LDA on r2SCAN+rVV10 geometries gives a free-standing (001) film of 6 cation layers cut from tetragonal (P42/nmc) Hf0.5Zr0.5O2 (indexed on a 3.6 × 3.6 × 5.2 Å cell, Hf and Zr in alternate planes, with 1 × (O replaced by 2 F) on each face per 26 Å² cell) (remark: not checked against measurements; the film left that phase as it relaxed, and what it became depends on the search) a surface excess energy per unit area, averaged over the top and bottom surfaces and referenced to the crystal and free HF and H₂O at 0 K of -0.242 J m⁻², a total energy referenced to the monoclinic (P21/c) bulk crystal and isolated HF and H₂O at T = 0 K of 19.9 meV per cation, a ΔE per O → 2 F exchange vs. the bare slab (HF in, H₂O out, negative if favorable) of -3.114 eV and a magnitude of the vacuum potential step across the slab of 0.00 eV.